{"compound": "Al(CH2CHCH2)(C2H5)2 adsorbed on Al/Ir-terminated IrAl(110)", "method": "rev-vdW-DF2", "shortest Al–Ir bond length between adsorbate and surface [angstrom]": 2.53, "nearest-neighbor distance from adsorbate Al to surface Al [angstrom]": 2.62, "shortest C–Ir bond length between adsorbate and surface [angstrom]": 2.20, "shortest C–Al bond length between adsorbate and surface [angstrom]": 2.46, "longest Al-C bond length in the adsorbate [angstrom]": 2.40, "longest C-C bond length in the adsorbate [angstrom]": 1.54}